First-principles data

Calculations on W3MoS3Se5 [P3m1] (at 1.5 GPa) with r2SCAN+D3(BJ) yield a change in cell volume of -2.932 %.
With MACE-MPA-0 (machine-learned potential), we obtain for TiSc2CaO6 [R3, rhombohedral] a polycrystalline shear modulus in the Voigt-Reuss-Hill approximation of 68.35 GPa, a VRH-averaged elastic modulus E of 177.5 GPa, a C11 of 261.1 GPa, a C12 of 123.1 GPa, a C13 of 83.55 GPa and a C33 of 228.5 GPa.
Calculations on In4GaAs4N [Imm2, orthorhombic] with HSE06 yield a calculated band gap of 0.00 eV.
Calculations on NbCaSbO6 [Cm, monoclinic] with PBEsol yield a CBM effective mass of 0.71 mₑ.